DFT results

| Compound | Space group | Theory | N(EF) [per eV per atom] |
|---|---|---|---|
| Rh6Sn3B2Bi2 | P-62m | DFT-r2SCAN | 0.40 |
| W2Mo | Fmmm | DFT-r2SCAN | 0.42 |
| LaZn2Sb2 | P-3m1 | r2SCAN+rVV10 | 0.33 |
| Ca3WN3 | P63/m | DFT-r2SCAN | 0.27 |
| Y4CuGa12 | Im-3m | DFT-r2SCAN | 0.43 |
| SrYAg2 | Amm2 | DFT-r2SCAN | 0.60 |
| ScTiNi4 | F-43m | DFT-r2SCAN | 0.84 |
| Zr5Sn3Se | P63/mcm | DFT-r2SCAN | 0.36 |